Simulation summary

formula	space group	functional	result
LaPtGaH₂	P6₃/mmc	r²SCAN	volume 15 Å³/atom
LiRu₂B₂	Cmmm	r²SCAN	formation energy -0.2 eV/atom